Calculated properties

* Au3Pd4V [Fmmm, No. 69]: r2SCAN (remark: doubtful: the cells may be in different spin or electronic states, so their differences needn't come from the stated change) near-Fermi-level density of states (DOS, window half-width ≈ 0.4 eV) 0.647 states/eV per atom, highest spin moment of any atom 1.865 μ_B
* Ca2In [Pnma, No. 62], +2% biaxial strain in the (001) plane: r2SCAN near-Fermi-level density of states (DOS, window half-width ≈ 0.4 eV) 0.740 states/eV per atom, elastic strain energy 4.427 meV atom⁻¹, mean in-plane stress (negative in compression) 1.145 GPa